PdNaKS<sub>2</sub> [Cmc2<sub>1</sub>]
functional: PBEsol
remark: doubtful
hole effective mass (harmonic mean over directions): 2.184 m_e

AlPdY [Pnma], neutral native aluminum interstitial (Al<sub>i</sub>), 24-atom cell, from the pure elements
functional: HSE06
remark: doubtful: it includes the strain energy of another functional's geometry
defect formation enthalpy ΔH<sub>f</sub>: 2.1 eV

Sn<sub>2</sub>ZrHfSe<sub>8</sub> [P3m1], substitutional lead impurity at the tin site (Pb<sub>Sn</sub>) (site 1 of 2), 1 in 6
functional: r2SCAN+D3(BJ)
substitution energy: 1.0 eV

RuSbP [Pmn2<sub>1</sub>]
functional: SevenNet-0 (machine-learned potential)
remark: without LO-TO splitting
highest-frequency Γ mode without LO–TO splitting: 325 1/cm